beta-gallium oxide, C_O-Ge_Ga associate, C1-symmetric configuration at the O (CN 3) and Ga (CN 4) positions, charge 0
functional: HSE06 at r2SCAN's lattice
length of the defect's C-Ge bond: 1.830 Å